crystal; space group; case; functional; calculated energy band gap [eV]; observed
Nb3MoCo8; P-4m2; at 12 GPa; r2SCAN meta-GGA; 0.0; -
CdP4; P21/c, #14; -; DFT (PBE); 0.2; band gap 1.15 eV (monoclinic, polycrystal, thermal gap from electrical measurements, resistivity and Hall constant)
RbSnBr3; Pm-3m; +1% biaxial strain in the (111) plane; DFT (PBE); 0.6; -
Re2Nb2Se7Te; Pm, #6; -1.5% equibiaxial strain in (001); optB88-vdW; 0.0; -
In2SeS; -; 2D form; HSE06 hybrid DFT; 2.7; -
InGeSbTe4; I-4m2, #119; at the lattice parameters of GaGeSbTe4; r2SCAN meta-GGA; 0.0; -
Al2Sc3N5; R-3m, #166; -4.5% equibiaxial strain in (0001); r2SCANh; 1.2; -
MoNbS3Se; P3m1, #156; pressurized to 1 GPa; rev-vdW-DF2; 0.0; -
rutile HfO2; P42/mnm; -3% uniaxial strain along [100], other dimensions held; HSE06 hybrid DFT; 5.8; unstrained HfO2 (phase not stated): band gap 5.68 eV (approximate value)
PtZrS4; P2/m, #10; -; HSE06@PBE; 1.2; -
Mg5Zn2O7; C2/m; +3% uniaxial strain along [010]; r2SCAN+D4; 3.8; -
CaMnAsBi; I4/mmm; +1.5% biaxial strain in the (001) plane; DFT (PBEsol); 0.0; -